Simulation summary

When cubic Fr2KAlCl6 (Fm-3m, No. 225) is calculated with DFT-PBEsol, the Hill shear modulus is 10.50 GPa, the Young's modulus (Voigt–Reuss–Hill average) is 27.01 GPa, the elastic modulus C11 is 43.93 GPa, the elastic modulus C12 is 9.65 GPa and the elastic modulus C44 is 7.48 GPa.
When a two-dimensional (2D) nanosheet of monoclinic HfTiSSe3 (Pm, No. 6) (1L) is calculated with r2SCAN+D3(BJ), the formation energy per atom is -1.39 eV atom⁻¹.
When orthorhombic Mg3Te2Se (Immm, No. 71) is calculated with LAK, the hole effective mass (harmonic mean over directions) is 0.517 m_0 and the mixing energy relative to MgSe and MgTe in the Fm-3m structure is 27.67 meV/atom.
We ran PET-MAD-S 1.6 (machine-learned potential) on orthorhombic Cs4Mg2Pb2AsP3 (Fmm2, No. 42) and found that its max. Γ phonon freq. (computed cell) is 240.0 cm-1 and its mixing energy relative to Cs2MgPbP2 and Cs2MgPbAs2 in the P-4m2 structure is -1.105 meV/atom.
We ran DFT (LDA) on the Zn(Cu) defect in trigonal Cu2Al3 (P-3m1, No. 164) (1 of 12 replaced) and found that its mean density of states in a window of roughly ±0.4 eV centred on E_F is 0.294 states/eV per atom.
We ran DFT-PBEsol on the Zn(Tl) defect in orthorhombic Tl2Fe3S4 (Ibam, No. 72) (12.5% Zn doping) and found that its mean density of states in a window of roughly ±0.4 eV centred on E_F is 0.719 states/eV per atom.
When a (110)-oriented surface of monoclinic La8PtAu2 (C2/m, No. 12) (10.0 Å slab) is calculated with DFT-r2SCAN, the mean nearest-neighbour distance is 2.987 angstrom, the extent of the slab's atomic coordinates along the surface normal is 9.463 angstrom and the minimum distance between any two atoms is 2.799 angstrom.
When the Ta(In)⁰ defect in orthorhombic InTaO4 (Pnc2, No. 30) (24-site supercell) is calculated with TASK, the calculated widest DOS gap near the Fermi level E_F is 4.088 eV and the calculated E_gap (HOMO-LUMO) is 0.000 eV.
We ran DFT-PBEsol on a (11-20)-oriented surface of trigonal Co2NiCu3 (P3m1, No. 156) (3.7 Å slab) and found that its WF is 4.57 eV.
We ran DFT-PBEsol on the Ag(Mg)⁰ defect in tetragonal MgAg2Cu (I-4m2, No. 119) (36-atom cell, chemical potentials of the pure elements) and found that its formation energy E_f is 0.69 eV.
We ran r2SCAN+rVV10 on cubic Zr4RuOs3Fe4Sn4 (P-43m, No. 215) and found that its cell volume per atom is 15.8 A^3/atom.
We ran DFT-r2SCAN on tetragonal La4Y4BiSb3 (I4mm, No. 107) and found that its bulk modulus B is 59 GPa.
When monoclinic NbCr2Se5S (Cm, No. 8) is calculated with r2SCAN+rVV10, the cell volume per atom is 20.8 A^3/atom.
We ran r2SCAN+rVV10 on the I(Se) defect (next to 1 Ag, 2 Ga and 1 Mg) in monoclinic MgAgGaSe3 (Cm, No. 8) (5.56% I doping) and found that its calculated widest DOS gap near the Fermi level E_F is 0.699 eV and its calculated E_gap (HOMO-LUMO) is 0.000 eV.
When rhombohedral Y5Sc3As7P (R3m, No. 160) is calculated with DFT-r2SCAN, the crystal density is 5.128 g cm⁻³, the mean nearest-neighbour distance is 2.806 angstrom, the length of lattice vector a is 8.043 angstrom, the cell length c is 19.68 angstrom, the average distance from As to its 6 nearest neighbors is 2.847 angstrom and the average distance from P to its 6 nearest neighbors is 2.818 angstrom.
We ran DFT-r2SCAN on the Sb(Ti) defect in D022 TiAl3 (20% Sb doping) and found that its mean density of states in a window of roughly ±0.4 eV centred on E_F is 0.377 states/eV per atom.
When the Pd(Ag) defect (next to 8 Ca) in monoclinic Ca6IrAg5 (C2/m, No. 12) (1 of 15 replaced) is calculated with r2SCAN+SOC, the mean density of states in a window of roughly ±0.4 eV centred on E_F is 0.526 states/eV per atom.
When a (110)-oriented surface of tetragonal VNiGa (I4mm, No. 107) (11.3 Å slab) is calculated with r2SCAN+rVV10, the WF is 4.56 eV.
When GeBiTe3 (P-31m) is calculated with rVV10, the elastic modulus C44 is 12.33 GPa and the Hill-averaged Poisson ratio is 0.289.
We ran r2SCAN+rVV10 on In substituting for Pd (8-fold site) in Sr2CaPd3Sb4 (C222) (1 in 9) and found that its energy of substitution is 0.07 eV.
We ran HISS on a (11-20)-oriented surface of rhombohedral PbSnSe2 (R-3m, No. 166) (6.4 Å slab) (remark: doubtful) and found that its WF is 4.20 eV.
When tetragonal Ta2W3 (P4/mmm, No. 123) is calculated with PET-OMAD-S (machine-learned potential), the lowest ω_opt(Γ) (< 0 if imaginary) is 43.27 cm-1.
When the Sb(Hg) defect (site 5 of 7) in triclinic Hg7Se2Te5 (P1, No. 1) (1 of 14 replaced) is calculated with DFT-r2SCAN, the energy of substitution is 1.34 eV.
When the (100) surface of CaTiF6 (C2/m) (4.1 Å film) is calculated with DFT-HSE06, the ionization potential is 10.55 eV.